Calculated properties

[DFT-PBEsol] tantalum cobalt silicide Ta4CoSi [I422], +1.6% [110] uniaxial strain, lateral dimensions fixed: calculated band-gap energy = 0.0 eV